{"formula": "Σ7(321)[-111] symmetric tilt GB of CsCl-type NiAl with Al replacing Ni", "case": "1.09 solute atoms per nm²", "xc": "r2SCAN", "nearest-neighbor Al-Ni distance (shortest) [angstrom]": 2.46, "shortest Al–Al interatomic distance [angstrom]": 2.52, "Δδn (normal expansion, relative to clean GB) [angstrom]": 0.09}